Calculated properties

monoclinic ordered Zn₀.₄Hg₀.₆Se₀.₂Te₀.₈ [C2] / evGW0@r2SCAN / calculated band gap 0.6 eV
L12 ZrRh₃, sodium dopant on a zirconium site, 1 in 8 / r2SCAN / a-axis length 3.925 angstrom / mean distance between the dopant and its 12 nearest neighbours 2.784 angstrom / lattice volume change on a per-atom basis -0.377 %
monoclinic WPO₅ [C2/c], nitrogen dopant on an oxygen site (site 1 of 3), 1 in 20 / r2SCAN / energy of substitution 2.4 eV
trigonal Mg₃Nb₆O₁₁ [P3̄m1], bromine dopant on an oxygen site (next to 1 Mg and 3 Nb), 1 in 22 / PBEsol / calculated energy gap between occupied and unoccupied states 0.000 eV